First-principles data

- monoclinic HfO2 [P21/c], native oxygen interstitial, M_tot = 1 μ_B at q = +1, M_tot = 0 μ_B at q = 0: DD-r2SCAN (remark: from an extrapolated curve; such values missed their lab check) E_rel (q = +1, from the q = 0 geometry) 1.39 eV